formula; symmetry; functional; remark; result
Sc3Pt4Al7; C2/m; r²SCAN; -; "stiffness coefficient c11 196 GPa; stiffness coefficient c12 103 GPa; stiffness coefficient c13 82.6 GPa; stiffness coefficient c22 216 GPa; stiffness coefficient c23 112 GPa; stiffness coefficient c33 182 GPa"
Rh7Si; Fm-3m; r²SCAN; -; "stiffness coefficient c11 409 GPa; stiffness coefficient c12 207 GPa; stiffness coefficient c44 180 GPa"
NaClO2; C2/c; r²SCAN; -; stiffness coefficient c46 -3.7 GPa
C7H8N4; P21212; r2SCAN+rVV10; -; "stiffness coefficient c11 21.2 GPa; stiffness coefficient c12 10.4 GPa; stiffness coefficient c13 8.9 GPa; stiffness coefficient c22 30.0 GPa; stiffness coefficient c23 8.3 GPa; stiffness coefficient c33 13.9 GPa"
In2CaF8; C2/m; r²SCAN; elastically unstable; "stiffness coefficient c11 213 GPa; stiffness coefficient c12 69.2 GPa; stiffness coefficient c13 58.7 GPa; stiffness coefficient c22 218 GPa; stiffness coefficient c23 72.8 GPa; stiffness coefficient c33 162 GPa"
SeS; P1; r2SCAN+rVV10; -; "stiffness coefficient c24 -4.9 GPa; stiffness coefficient c25 -0.2 GPa; stiffness coefficient c26 0.0 GPa; stiffness coefficient c34 -1.3 GPa; stiffness coefficient c35 0.6 GPa; stiffness coefficient c36 -0.2 GPa"
SrYPt2; Pmn21; r²SCAN; -; "stiffness coefficient c44 29.5 GPa; stiffness coefficient c55 42.1 GPa; stiffness coefficient c66 38.6 GPa"
W3B2; Immm; r²SCAN; elastically unstable; "stiffness coefficient c11 570 GPa; stiffness coefficient c12 222 GPa; stiffness coefficient c13 251 GPa; stiffness coefficient c22 627 GPa; stiffness coefficient c23 189 GPa; stiffness coefficient c33 526 GPa"
SnIn2Te; I-42d; r2SCAN+rVV10; -; "stiffness coefficient c11 52.2 GPa; stiffness coefficient c12 32.7 GPa; stiffness coefficient c13 31.0 GPa; stiffness coefficient c33 54.9 GPa; stiffness coefficient c44 22.3 GPa; stiffness coefficient c66 23.9 GPa"
Bi3La7N2; I4/mmm; r2SCAN+rVV10; -; "stiffness coefficient c11 117 GPa; stiffness coefficient c12 31.9 GPa; stiffness coefficient c13 40.2 GPa; stiffness coefficient c33 118 GPa; stiffness coefficient c44 23.3 GPa; stiffness coefficient c66 36.4 GPa"
Al6PtLa2; P-3m1; r²SCAN; -; "stiffness coefficient c11 103 GPa; stiffness coefficient c12 53.0 GPa; stiffness coefficient c13 67.4 GPa; stiffness coefficient c33 123 GPa; stiffness coefficient c44 47.0 GPa; stiffness coefficient c14 0.1 GPa"
VCeSbO6; P-31c; r2SCAN+U; -; "stiffness coefficient c11 277 GPa; stiffness coefficient c12 156 GPa; stiffness coefficient c13 124 GPa; stiffness coefficient c33 194 GPa; stiffness coefficient c44 73.4 GPa; stiffness coefficient c15 23.6 GPa"
Ba2CaPd2; Immm; r²SCAN; elastically unstable; "stiffness coefficient c44 -1.4 GPa; stiffness coefficient c55 18.4 GPa; stiffness coefficient c66 14.7 GPa"
C17H18O3; P-1; r2SCAN+rVV10; -; "stiffness coefficient c24 0.0 GPa; stiffness coefficient c25 1.7 GPa; stiffness coefficient c26 1.6 GPa; stiffness coefficient c34 -0.6 GPa; stiffness coefficient c35 -1.6 GPa; stiffness coefficient c36 -1.9 GPa"
IrRhFeV; I-4m2; r²SCAN; -; "stiffness coefficient c11 341 GPa; stiffness coefficient c12 167 GPa; stiffness coefficient c13 202 GPa; stiffness coefficient c33 359 GPa; stiffness coefficient c44 163 GPa; stiffness coefficient c66 177 GPa"
Hf2S3; Cc; r²SCAN; -; "stiffness coefficient c11 163 GPa; stiffness coefficient c12 50.2 GPa; stiffness coefficient c13 59.6 GPa; stiffness coefficient c22 162 GPa; stiffness coefficient c23 58.8 GPa; stiffness coefficient c33 143 GPa"
Ca5Si3; I4/mcm; r²SCAN; -; "stiffness coefficient c11 89.2 GPa; stiffness coefficient c12 24.9 GPa; stiffness coefficient c13 25.9 GPa; stiffness coefficient c33 61.9 GPa; stiffness coefficient c44 30.5 GPa; stiffness coefficient c66 47.0 GPa"
La5ScMg4; P4/mmm; r²SCAN; -; "stiffness coefficient c11 47.0 GPa; stiffness coefficient c12 28.2 GPa; stiffness coefficient c13 29.4 GPa; stiffness coefficient c33 42.0 GPa; stiffness coefficient c44 33.9 GPa; stiffness coefficient c66 36.6 GPa"
NiAl (nickel monoaluminide); C2/m; r²SCAN; -; "stiffness coefficient c44 128 GPa; stiffness coefficient c55 97.9 GPa; stiffness coefficient c66 98.7 GPa; stiffness coefficient c15 10.7 GPa; stiffness coefficient c25 9.7 GPa; stiffness coefficient c35 -44.8 GPa"
KAg3Te2; C2/m; r2SCAN+rVV10; elastically unstable; "stiffness coefficient c44 8.9 GPa; stiffness coefficient c55 11.7 GPa; stiffness coefficient c66 4.6 GPa; stiffness coefficient c15 -4.8 GPa; stiffness coefficient c25 3.4 GPa; stiffness coefficient c35 0.5 GPa"
AlLiB14; Imma; r²SCAN; -; "stiffness coefficient c11 547 GPa; stiffness coefficient c12 44.9 GPa; stiffness coefficient c13 92.3 GPa; stiffness coefficient c22 458 GPa; stiffness coefficient c23 37.0 GPa; stiffness coefficient c33 461 GPa"
Pt2Sc3Si4; C2/m; r²SCAN; -; stiffness coefficient c46 -15.2 GPa
Ca3Fe2(SeO3)6; R-3c; r2SCAN+U; -; "stiffness coefficient c11 118 GPa; stiffness coefficient c12 44.0 GPa; stiffness coefficient c13 41.0 GPa; stiffness coefficient c33 60.5 GPa; stiffness coefficient c44 35.0 GPa; stiffness coefficient c14 8.4 GPa"
KCdAs; P4/nmm; r2SCAN+rVV10; -; "stiffness coefficient c11 72.2 GPa; stiffness coefficient c12 13.4 GPa; stiffness coefficient c13 18.6 GPa; stiffness coefficient c33 50.3 GPa; stiffness coefficient c44 13.0 GPa; stiffness coefficient c66 21.3 GPa"